YTi3B8 in P6/mmm, hexagonal; PET-OMAD-S (machine-learned potential); bulk elastic modulus: 230 GPa
K2SCl4 in I4/mmm; vdW-DF2; bulk elastic modulus: 16 GPa
ZrPSe in Immm, orthorhombic; DFT (PBEsol); bulk elastic modulus: 118 GPa
As2S2Se in R-3m; PET-OMat-S+D3(BJ) (machine-learned potential); bulk elastic modulus: 32 GPa